First-principles data

| formula | symmetry | theory | result |
|---|---|---|---|
| CaIr2P2 | P3221, #154 | r2SCAN meta-GGA | rms displacement of Ca along c at 298 K 0.097 angstrom; rms vibrational amplitude of calcium in a direction perpendicular to c at 298 K 0.097 angstrom; rms displacement of Ir along c at 298 K 0.061 angstrom; rms vibrational amplitude of iridium in a direction perpendicular to c at 298 K 0.068 angstrom; rms displacement of P along c at 298 K 0.067 angstrom; rms vibrational amplitude of phosphorus in a direction perpendicular to c at 298 K 0.071 angstrom |
| AgCu2F6 | C2/m | r2SCAN meta-GGA | RMS atomic displacement (Ag, a axis, 298 K) 0.113 angstrom; root-mean-square displacement of silver atoms along b at 298 K 0.102 angstrom; rms displacement of Ag along c at 298 K 0.099 angstrom; RMS atomic displacement (Cu, a axis, 298 K) 0.098 angstrom; root-mean-square displacement of copper atoms along b at 298 K 0.090 angstrom; rms displacement of Cu along c at 298 K 0.116 angstrom |
| PtAlO4 | I41md | r2SCAN meta-GGA | rms displacement of Pt along c at 298 K 0.041 angstrom; rms vibrational amplitude of platinum in a direction perpendicular to c at 298 K 0.044 angstrom; rms displacement of Al along c at 298 K 0.053 angstrom; rms vibrational amplitude of aluminum in a direction perpendicular to c at 298 K 0.061 angstrom; rms displacement of O along c at 298 K 0.057 angstrom; rms vibrational amplitude of oxygen in a direction perpendicular to c at 298 K 0.068 angstrom |
| Cu2CdGeSe4 | Pmn21, #31 | r2SCAN meta-GGA | RMS atomic displacement (Ge, a axis, 298 K) 0.098 angstrom; root-mean-square displacement of germanium atoms along b at 298 K 0.098 angstrom; rms displacement of Ge along c at 298 K 0.094 angstrom; RMS atomic displacement (Se, a axis, 298 K) 0.107 angstrom; root-mean-square displacement of selenium atoms along b at 298 K 0.108 angstrom; rms displacement of Se along c at 298 K 0.103 angstrom |
| K5AuO2Te | P4/mmm, #123 | r2SCAN+rVV10 | rms displacement of Te along c at 298 K 0.131 angstrom; rms vibrational amplitude of tellurium in a direction perpendicular to c at 298 K 0.129 angstrom |
| Rb6O2Se | P31m, #157 | r2SCAN+rVV10 | rms displacement of Rb along c at 298 K 0.187 angstrom; rms vibrational amplitude of rubidium in a direction perpendicular to c at 298 K 0.166 angstrom; rms displacement of O along c at 298 K 0.219 angstrom; rms vibrational amplitude of oxygen in a direction perpendicular to c at 298 K 0.149 angstrom; rms displacement of Se along c at 298 K 0.150 angstrom; rms vibrational amplitude of selenium in a direction perpendicular to c at 298 K 0.160 angstrom |
| LaO2 | P-1, #2 | r2SCAN meta-GGA | RMS atomic displacement (La, a axis, 298 K) 0.077 angstrom; root-mean-square displacement of lanthanum atoms along b at 298 K 0.077 angstrom; rms displacement of La along c at 298 K 0.083 angstrom; RMS atomic displacement (O, a axis, 298 K) 0.112 angstrom; root-mean-square displacement of oxygen atoms along b at 298 K 0.104 angstrom; rms displacement of O along c at 298 K 0.129 angstrom |
| CuZnRhF6 | P42nm, #102 | r2SCAN meta-GGA | rms displacement of F along c at 298 K 0.105 angstrom; rms vibrational amplitude of fluorine in a direction perpendicular to c at 298 K 0.123 angstrom |